First-principles data

With r²SCAN, we obtain for a freestanding 1.24 nm (111) film of NiSi2 (nickel disilicide) (Fm-3m, #225) (12 atomic layers, both faces Si-terminated and cut 0.78 Å above the next Ni layer, with 8 H atoms/nm² adsorbed in an ordered layer on the top face, 300 K, current along [10-1]) (remark: not checked against measurements) a ballistic conductance per width (Fermi level shifted by -0.2 eV) of 7.50 G₀/nm, a ballistic conductance per width (Fermi level shifted by -0.1 eV) of 7.21 G₀/nm, a ballistic conductance per width (Fermi level shifted by +0.1 eV) of 8.25 G₀/nm and a ballistic conductance per width (Fermi level shifted by +0.2 eV) of 8.47 G₀/nm. Calculations on a freestanding 3.1 nm (111) film of Cu (copper) (Fm-3m, #225) (15 atomic layers, with 9 F atoms/nm² adsorbed in an ordered layer on the top face, 300 K, current along [1-21]) with RPBE on rescaled r2SCAN geometries (remark: not checked against measurements) yield a ballistic conductance per width of 39.4 G₀/nm, a ballistic conductance per cross-sectional area of 0.960 ×10¹⁵ S/m², a ratio to the bulk's ballistic conductance per area of 0.895, a ratio to the bulk's conductivity (at the same constant relaxation time) of 0.778 and a ratio to the clean film's ballistic conductance (along the same crystal direction) of 0.931. Calculations on a freestanding 1.78 nm (10-10) film of TaN (tantalum(III) nitride) (P-6m2, #187) (14 atomic layers, unlike faces with the top one Ta-terminated, 300 K, current along [0001]) with PBEsol + non-self-consistent spin-orbit coupling on rescaled r2SCAN geometries (remark: not checked against measurements) yield a ballistic conductance per width of 7.01 G₀/nm, a ballistic conductance per cross-sectional area of 0.307 ×10¹⁵ S/m², a ratio to the bulk's ballistic conductance per area of 20.6 and a ratio to the bulk's conductivity (at the same constant relaxation time) of 16.1. With RPBE on rescaled r2SCAN geometries, we obtain for a freestanding 0.61 nm (111) film of CoSi2 (cobalt disilicide) (Fm-3m, #225) (6 atomic layers, both faces Si-terminated and cut 0.77 Å above the next Co layer, with 8.2 Cl atoms/nm² adsorbed in an ordered layer on the top face, 300 K, current along [10-1]) (remark: not checked against measurements) a ballistic conductance per width of 4.00 G₀/nm, a ballistic conductance per cross-sectional area of 0.498 ×10¹⁵ S/m², a ratio to the bulk's ballistic conductance per area of 0.636, a ratio to the bulk's conductivity (at the same constant relaxation time) of 0.601 and a ratio to the clean film's ballistic conductance (along the same crystal direction) of 0.483. Calculations on a free-standing 1.19 nm thick (111) film of W (Im-3m) (13 atomic layers, 300 K, current along [1-21]) with RPBE on rescaled r2SCAN geometries (remark: not checked against measurements) yield a ballistic conductance per width of 7.29 G₀/nm, a ballistic conductance per cross-sectional area of 0.471 ×10¹⁵ S/m², a ratio to the bulk's ballistic conductance per area of 0.551 and a ratio to the bulk's conductivity (at the same constant relaxation time) of 0.247. Calculations on a freestanding 1.11 nm (0001) film of MoP (molybdenum monophosphide) (P-6m2, #187) (7 atomic layers, both faces P-terminated, 300 K, current along [1-100]) with RPBE on rescaled r2SCAN geometries (remark: not checked against measurements; very sensitive to the Fermi level) yield a ballistic conductance per width of 4.31 G₀/nm, a ballistic conductance per cross-sectional area of 0.298 ×10¹⁵ S/m², a ratio to the bulk's ballistic conductance per area of 0.500 and a ratio to the bulk's conductivity (at the same constant relaxation time) of 0.279. Calculations on a freestanding 3.05 nm (110) film of Ag (metallic silver) (Fm-3m, #225) (21 atomic layers, 300 K, current along [001]) with PBEsol + non-self-consistent spin-orbit coupling on rescaled r2SCAN geometries (remark: not checked against measurements) yield a ballistic conductance per width (Fermi level shifted by -0.2 eV) of 28.9 G₀/nm, a ballistic conductance per width (Fermi level shifted by -0.1 eV) of 29.3 G₀/nm, a ballistic conductance per width (Fermi level shifted by +0.1 eV) of 30.2 G₀/nm and a ballistic conductance per width (Fermi level shifted by +0.2 eV) of 30.3 G₀/nm. Calculations on a free-standing 0.63 nm thick (001) film of IrSi (Pnma) (8 atomic layers, both faces Si-terminated and cut 0.89 Å above the next Ir layer, 300 K, current along [010]) with PBEsol + non-self-consistent spin-orbit coupling on rescaled r2SCAN geometries (remark: not checked against measurements; very sensitive to the Fermi level) yield a ballistic conductance per width of 3.22 G₀/nm, a ballistic conductance per cross-sectional area of 0.398 ×10¹⁵ S/m², a ratio to the bulk's ballistic conductance per area of 0.586 and a ratio to the bulk's conductivity (at the same constant relaxation time) of 0.408. With RPBE on rescaled r2SCAN geometries, we obtain for a free-standing 1.75 nm thick (110) film of Rh (Fm-3m) (13 atomic layers, 300 K, current along [1-10]) (remark: not checked against measurements; functionals differ widely on its moments) a ballistic conductance per width (Fermi level shifted by -0.2 eV) of 36.7 G₀/nm, a ballistic conductance per width (Fermi level shifted by -0.1 eV) of 38.3 G₀/nm, a ballistic conductance per width (Fermi level shifted by +0.1 eV) of 38.0 G₀/nm and a ballistic conductance per width (Fermi level shifted by +0.2 eV) of 41.7 G₀/nm. With RPBE on rescaled r2SCAN geometries, we obtain for a freestanding 1.06 nm (110) film of IrAl intermetallic (Pm-3m, #221) (5 atomic layers, with 7.9 H atoms/nm² adsorbed in an ordered layer on the top face, 300 K, current along [001]) (remark: not checked against measurements) a ballistic conductance per width of 8.48 G₀/nm, a ballistic conductance per cross-sectional area of 0.613 ×10¹⁵ S/m², a ratio to the bulk's ballistic conductance per area of 1.78, a ratio to the bulk's conductivity (at the same constant relaxation time) of 1.72 and a ratio to the clean film's ballistic conductance (along the same crystal direction) of 0.790. Calculations on a freestanding 1.43 nm (111) film of Au (gold) (Fm-3m, #225) (6 atomic layers, 300 K, current along [10-1]) with PBEsol on rescaled r2SCAN geometries (remark: not checked against measurements) yield a ballistic conductance per width (Fermi level shifted by -0.2 eV) of 16.5 G₀/nm, a ballistic conductance per width (Fermi level shifted by -0.1 eV) of 16.7 G₀/nm, a ballistic conductance per width (Fermi level shifted by +0.1 eV) of 17.2 G₀/nm and a ballistic conductance per width (Fermi level shifted by +0.2 eV) of 17.5 G₀/nm. With RPBE on rescaled r2SCAN geometries, we obtain for a freestanding 0.46 nm (111) film of Mo3Al intermetallic (Pm-3n, #223) (7 atomic layers, both faces Al-terminated, 300 K, current along [1-21]) (remark: not checked against measurements) a ballistic conductance per width of 2.47 G₀/nm, a ballistic conductance per cross-sectional area of 0.408 ×10¹⁵ S/m², a ratio to the bulk's ballistic conductance per area of 0.800 and a ratio to the bulk's conductivity (at the same constant relaxation time) of 0.309. Calculations on a freestanding 3.09 nm (10-10) film of Os (osmium) (P63/mmc, #194) (26 atomic layers, both faces Os-terminated and cut 0.79 Å above the next layer, 300 K, current along [1-210]) with r²SCAN (remark: not checked against measurements; magnetic here, unlike the bulk, perhaps spuriously; functionals differ widely on its moments) yield a ballistic conductance per width (Fermi level shifted by -0.2 eV) of 43.1 G₀/nm, a ballistic conductance per width (Fermi level shifted by -0.1 eV) of 44.9 G₀/nm, a ballistic conductance per width (Fermi level shifted by +0.1 eV) of 44.4 G₀/nm and a ballistic conductance per width (Fermi level shifted by +0.2 eV) of 44.3 G₀/nm. With RPBE on rescaled r2SCAN geometries, we obtain for a freestanding 1.05 nm (110) film of RuAl (ruthenium monoaluminide) (Pm-3m, #221) (5 atomic layers, 300 K, current along [1-10]) (remark: not checked against measurements; functionals differ widely on its moments) a ballistic conductance per width (Fermi level shifted by -0.2 eV) of 13.9 G₀/nm, a ballistic conductance per width (Fermi level shifted by -0.1 eV) of 14.1 G₀/nm, a ballistic conductance per width (Fermi level shifted by +0.1 eV) of 10.7 G₀/nm and a ballistic conductance per width (Fermi level shifted by +0.2 eV) of 8.45 G₀/nm. With PBEsol on rescaled r2SCAN geometries, we obtain for a free-standing 0.16 nm thick (100) film of Mo (Im-3m) (1 atomic layer, 300 K, current along [011]) (remark: not checked against measurements; the relaxation wasn't fully converged) a ballistic conductance per width (Fermi level shifted by -0.2 eV) of 4.35 G₀/nm, a ballistic conductance per width (Fermi level shifted by -0.1 eV) of 4.29 G₀/nm, a ballistic conductance per width (Fermi level shifted by +0.1 eV) of 5.52 G₀/nm and a ballistic conductance per width (Fermi level shifted by +0.2 eV) of 5.85 G₀/nm. Calculations on a freestanding 0.78 nm (001) film of MoSi2 (moly disilicide) (I4/mmm, #139) (6 atomic layers, both faces Si-terminated and cut 1.29 Å above the next Mo layer, with 9.7 O atoms/nm² adsorbed in an ordered layer on the top face, 300 K, current along [010]) with PBEsol on rescaled r2SCAN geometries (remark: not checked against measurements; partly reconstructed from the ideal cut) yield a ballistic conductance per width of 3.24 G₀/nm, a ballistic conductance per cross-sectional area of 0.322 ×10¹⁵ S/m², a ratio to the bulk's ballistic conductance per area of 2.74 and a ratio to the bulk's conductivity (at the same constant relaxation time) of 1.37.